Within HSE06, a sulfur-for-phosphorus substitution (SP) (site 3 of 3) in CuSi2P3 (Cc, monoclinic) (site fraction 1/18) is found to have a calculated largest spacing between adjacent energy levels near the Fermi level of 0.898 eV and a calculated E_gap (HOMO-LUMO) of 0.000 eV.

Within HSE06, a neutral phosphorus vacancy defect (VP) (site 4 of 7) in Al5GaInP7 (R3m, rhombohedral) (42 atoms/cell) (remark: doubtful) is found to have a calculated largest spacing between adjacent energy levels near the Fermi level of 0.640 eV and a net magnetic moment of the simulation cell (spin only) of 1 μB.